Simulation summary

Co1 Mn2 O4 S2 [Cm], +0.8% uniaxial deformation along [010] by HISS => maximum spin magnetic moment on a single atom 2.985 μ_B
Cl6 Hf1 K1 Rb1 [I-4] by LAK => conduction-band effective mass 2.00 m_e
C2 Co1 Ti1 [P4/nmm] by MACE-MPA-0 (machine-learned potential) => c11 245.9 GPa, c12 178.3 GPa, c13 60.72 GPa, c33 199.8 GPa, c44 -26.92 GPa
Cd1 Pb2 Sn1 Te4 [F222] by HSE => mean density of states in a window of roughly ±0.4 eV centred on EF 0.035 states/eV per atom
AuNi2IO6 [R3] by GGA-PBEsol (remark: without LO-TO splitting) => top zone-centre optical mode 512 1/cm
beta-plumbic oxide [P42/mnm], under biaxial strain of +3% in the (001) plane by HSE => theoretical minimum vertical band gap 0.389 eV, median photon energy of the optical transitions 5.339 eV
B3AlSb4 [Amm2] by r²SCAN => volume per atom 21.0 Å3/atom
dibismuth tritelluride (Bi2Te3) [P-3m1], under biaxial strain of +2% in the (0001) plane by HSE06+D3 => theoretical band gap 0.95 eV; vs measured: unstrained Bi2Te3 (phase not stated): band gap 0.15 eV (approximate value)
Al1 Pt2 [Pnma], under biaxial strain of +1.2% in the (010) plane by PET-MAD-S 1.6 (machine-learned potential) => strain-induced change in total energy 2.546 meV atom⁻¹, mean biaxial stress (tension positive) 2.263 GPa
γ''-NbNi3, under biaxial strain of -1.5% in the (001) plane by WC => mean density of states in a window of roughly ±0.2 eV centred on EF 0.413 states/eV per atom, average electron speed at the Fermi level 4.048 10⁵ m/s
Pb3 Se2 Sn2 Te3 [C2/m] by TASK (remark: doubtful) => conduction-band effective mass 0.16 m_e
Ba1 O9 Si4 [C2] by r²SCAN => Debye temperature derived from elastic moduli 504.7 K
lithium tetraselenophosphate (Li3PSe4) [Pmn21], under biaxial strain of -2.4% in the (010) plane by r²SCAN+D3(BJ) => theoretical band gap 2.26 eV
Ta2Cr3Ru [R-3m] by r²SCAN => mean density of states in a window of roughly ±0.2 eV centred on EF 1.336 states/eV per atom
Cd1 Se2 Sn2 Te1 [Cmc21], fixed PbSn2Se2Te cell by BEEF-vdW => mean density of states in a window of roughly ±0.4 eV centred on EF 0.215 states/eV per atom
Mg3 Si2 Y3 Zn1 [P-62m] by GGA-PBEsol => lowest optical phonon frequency at Γ (imaginary shown as negative) 120.4 1/cm